Computed values

Crystal	Symmetry	Theory	a-axis lattice constant [Å]	Length of lattice vector c [Å]
MgLaAu4Zn2	R-3m	DFT-r2SCAN	4.477	26.99